DFT results

With HSE06 on r²SCAN geometries, we obtain for Ta_Si at the C core of the vacancy-type Frank partial in hexagonal silicon carbide (SiC) [#186] (4H, 1/4[0001] Burgers vector, ⟨11-20⟩ line, (0001) fault, lowest core configuration found, one defect per 12.3 Å of dislocation line) (remark: the same calculation in r2SCAN missed its lab check in Si) a defect–dislocation binding energy for q = +1, positive for attraction of 1.96 eV and a defect–dislocation binding energy for q = 0, positive for attraction of 2.62 eV.